BEEF-vdW predicts that MgCu2SiS2Se2 (Fmm2) has a computed bandgap of 1.37 eV.

r2SCANh predicts that CuAgBiO3 (Pc) has a computed bandgap of 1.33 eV.

DFT (PBEsol) gives the (100) BaAg2In2 surface (P4/nmm) (film 4.8 angstroms in thickness) a computed bandgap of 0.00 eV.

hybrid DFT (HSE06) gives Fe2Co3Ga (P-3m1) a computed bandgap of 0.00 eV.